DFT results

tetragonal YNi4As2 (space group No. 136), Cu in dilute solid solution / r2SCAN meta-GGA (remark: it replaces Ni; with a chemical potential of 0.0 eV for the replaced atom) / impurity solution energy relative to its pure element 0.31 eV